At the PW91 level, a bismuth-on-germanium substitution (site 8 of 13) in SnGe₁₃Si₂ (#156) (1 out of 39) (remark: doubtful: it includes the strain energy of another functional's geometry) shows an energy of substitution of 1.19 eV. According to GGA-PBEsol, a (110) film of AlGaCu (≈8 Å thick, Al → Si substitution at the outermost Al sites) has a ⟨dNN⟩ of 2.456 Å, a vertical height h between the lowest and highest atoms of 6.128 Å and a nearest-neighbour separation between a substitutional atom and the host film of 2.410 Å.